- BaRhIn5 (P4/mmm): DFT (r2SCAN) average QTAIM charge of Ba 1.01 e, average QTAIM charge of Rh -0.97 e, average QTAIM charge of In -0.01 e
- MnNi6Al5 (Cmmm): DFT (r2SCAN) V/N 11.8 Å³/atom
- V2Pd3 (Cmcm): DFT (r2SCAN) magnetic moment 0.00 μB per atom
- Sn3MgBa (I-4m2): DFT (r2SCAN) ρλ along the worst axis 38.5 ×10⁻¹⁶ Ω m²
- NpBiK2S4 (P2/m): r2SCAN+rVV10 average QTAIM charge of K 0.80 e, average QTAIM charge of Bi 1.37 e, average QTAIM charge of Np 1.88 e, average QTAIM charge of S -1.21 e
- Sn2La5Sb2 (Cmce): r2SCAN+rVV10 Sn 5p orbital occupancy per atom 2.9, DOS-weighted average of E − E_F over occupied Sn 5p states -1.81 eV, Sb 5s orbital occupancy per atom 1.5, DOS-weighted average of E − E_F over occupied Sb 5s states -9.23 eV, Sb 5p orbital occupancy per atom 3.7, DOS-weighted average of E − E_F over occupied Sb 5p states -2.47 eV
- C8H2Cu2N12O (C2/c): r2SCAN+rVV10 elastic tensor component C46 5.9 GPa
- In3PdSr4 (Pmm2): DFT (r2SCAN) L* value 76, CIELAB red-green coordinate a* 7, CIE 1976 b* coordinate 3, chroma (C*_ab) 7
- RuNi3Ca2As4 (P-4m2): DFT (r2SCAN) V/N 16.5 Å³/atom
- Cu2GaAlTe4 (I-4): r2SCAN+rVV10 average QTAIM charge of Cu 0.21 e, average QTAIM charge of Ga 0.69 e, average QTAIM charge of Al 1.97 e, average QTAIM charge of Te -0.77 e
- NbRb2Cl4F2 (C2/m): r2SCAN+rVV10 shifted to the HSE06 gap refractive index at 589 nm in a direction 7° from the a axis 1.65, index of refraction for b-polarized light (589 nm) 1.75, refractive index at 589 nm for light polarized nearly perpendicular to the ab plane 1.76
- Rh5CuIn4 (P4/mmm): DFT (r2SCAN) In 5p orbital occupancy per atom 2.0, DOS-weighted average of E − E_F over occupied In 5p states -4.11 eV